Calculated properties

| compound | symmetry | case | method | result |
|---|---|---|---|---|
| Sr2Pd5P2 | P4/mmm | - | r²SCAN | near-Fermi-level density of states (DOS, window half-width ≈ 0.4 eV) 0.354 states/eV per atom |
| AlB₂ | - | thin film exposing the (101̄1) face, about 10 Å thick | GGA-PBEsol | near-Fermi-level density of states (DOS, window half-width ≈ 0.2 eV) 0.099 states/eV per atom |
| HfTi₂VSi₈ | #1 | - | r²SCAN | lattice parameter a 3.532 Å; unit-cell parameter b 7.046 Å; lattice parameter c 7.151 Å |
| ordered GaP₀.₄As₀.₄Sb₀.₂ | #8 | - | PET-OMAD-S (machine-learned potential) | Voigt–Reuss–Hill shear modulus 37.20 GPa; Hill-averaged Young's modulus 93.81 GPa; highest phonon frequency at q = 0 for the cell used in the calculation 353.4 cm^-1; Poisson's ratio (Voigt–Reuss–Hill average) 0.261; theoretical Vickers hardness (Hv, empirical model) 5.617 GPa; longitudinal sound speed in the polycrystalline material 4.790 km s⁻¹ |